First-principles data

With r2SCAN+U, we obtain for Rb2VO3 [Cmcm] a ρ_calc of 3.71 g/cc and a formation energy ΔE_cp relative to the most competing phases of 64 meV atom⁻¹.
With r2SCAN+U+rVV10, we obtain for MnCl2 [Pn-3m] a ρ_calc of 2.61 g/cc and a formation energy ΔE_cp relative to the most competing phases of 186 meV atom⁻¹. In experiments on MnCl2 (scacchite, R-3m), the density is 2.977 g/cm³ (298 K, specific gravity).
With r²SCAN, we obtain for KCu3NiO6 [R-3m] a ρ_calc of 3.66 g/cc, an E_coh of 4.04 eV per atom and a DOS at the Fermi level of 0.54 per eV per atom.
With r2SCAN+rVV10, we obtain for CsEuF3 [Pm-3m] a ρ_calc of 5.31 g/cc, a formation energy ΔE_cp relative to the most competing phases of 34 meV atom⁻¹, an E_coh of 4.79 eV per atom and a DOS at the Fermi level of 0.18 per eV per atom.
Calculations on H30Si14C6O25 [R-3] with r²SCAN yield a ρ_calc of 1.29 g/cc, a formation energy ΔE_cp relative to the most competing phases of 15 meV atom⁻¹ and an E_coh of 4.96 eV per atom.
With r2SCAN+U, we obtain for MnF2 [P42/nmc] a ρ_calc of 4.39 g/cc and a formation energy ΔE_cp relative to the most competing phases of 25 meV atom⁻¹. Experimentally, MnF2 (P42/mnm) has a density of 3.98 g/cm³ (given as specific gravity).
With r2SCAN+rVV10, we obtain for Rb2ZrI6 [P-3m1] a ρ_calc of 4.53 g/cc and an E_coh of 3.20 eV per atom.
With r²SCAN, we obtain for LuZn3 [Pnma] a ρ_calc of 8.98 g/cc, a formation energy ΔE_cp relative to the most competing phases of -10 meV atom⁻¹, an E_coh of 2.56 eV per atom and a DOS at the Fermi level of 0.38 per eV per atom.
Calculations on EuNi12B6 [R-3m] with r²SCAN yield a ρ_calc of 8.03 g/cc, a formation energy ΔE_cp relative to the most competing phases of -65 meV atom⁻¹, an E_coh of 5.38 eV per atom and a DOS at the Fermi level of 0.54 per eV per atom. When it is measured, the density is 7.84 g/cm³ (SrNi12B6 type, calculated from unit cell, X-ray diffraction).
Calculations on PaNiP [I41md] with r²SCAN yield a ρ_calc of 10.61 g/cc, a formation energy ΔE_cp relative to the most competing phases of 19 meV atom⁻¹, an E_coh of 5.96 eV per atom and a DOS at the Fermi level of 0.53 per eV per atom.
With GGA-PBE, we obtain for α-LiSiON a ρ_calc of 2.69 g/cc, a formation energy ΔE_cp relative to the most competing phases of -18 meV atom⁻¹ and an E_coh of 5.49 eV per atom.
Calculations on Cr2NbO6 [P312] with GGA-PBE yield a ρ_calc of 5.23 g/cc, a formation energy ΔE_cp relative to the most competing phases of 108 meV atom⁻¹, an E_coh of 5.89 eV per atom and a DOS at the Fermi level of 0.67 per eV per atom.